Simulation summary

DFT (r2SCAN) gives HfTa5Mo4 (space group P4/mmm) a mean atomic volume of 17.3 Å^3/atom. DFT (LDA) gives YRh2As2 (space group P4/nmm) a density of states N(E) averaged over approximately EF ± 0.2 eV of 0.618 states/eV per atom.